DFT results

r²SCAN predicts that the (21-30) surface of Ca2RhZn6 (space group P-3m1, No. 164) has a workfunction of 3.27 eV.
r²SCAN gives the (021) surface of La5Al2 (space group Ibam) a workfunction of 2.96 eV.
PBEsol predicts that the (0001) surface of SrCu4As2 (space group R-3m, No. 166) has a workfunction of 2.16 eV.
r²SCAN predicts that the (110) surface of Mn2FeAl3 (space group P4/mmm, No. 123) has a workfunction of 4.53 eV.
r²SCAN predicts that the (30-31) surface of CaCu5 (space group P6/mmm) has a workfunction of 3.71 eV.
PBEsol predicts that the (101) surface of Sn5Te7 (space group C2/m, No. 12) has a workfunction of 4.92 eV.
r²SCAN gives the (120) surface of Dy2Au3Ga5 (space group Ibam, No. 72) a workfunction of 4.12 eV.
r²SCAN predicts that the (10-12) surface of ZrTi2N (space group P6_3/mmc, No. 194) has a workfunction of 3.71 eV.
r²SCAN predicts that the (110) surface of Ni8ZnSi2 (space group Immm, No. 71) (spin-paired calculation) has a workfunction of 4.47 eV.
r²SCAN gives the (001) surface of PrNi2P2 (space group I4/mmm, No. 139) (spin-paired calculation) a workfunction of 2.14 eV.
r²SCAN gives the (110) surface of TaReC (space group P4/nmm) a workfunction of 4.35 eV.
r²SCAN+rVV10 gives the (21-1) surface of Hf4ON (space group P2_1/c, No. 14) a workfunction of 3.33 eV.